Formula	System	Method	Remark	Energy change on reactive adsorption of the gas-phase molecule (negative if exothermic) [eV]
atomic Cl adsorbed on amorphous SiO2 with 2.1 OSiMe3 and 2.1 OH per nm²	coverage 0.69 per nm², reacted: on 1 Si, CH3 came loose from the slab, and in the surface 1 Si-C bond opened	r2SCAN+rVV10	not checked against measurements; one small patch, and a learned potential made the glass; the surface is metastable, as it has a lower form; other products may be lower	-1.35
C2H4 on Si(111) terminated by one H atom per surface Si atom	coverage 0.87 per nm², reacted: C2H5 (with H from the surface, on Si)	HSE06-D3//r2SCAN+rVV10	not checked against measurements; other products may be lower	-1.73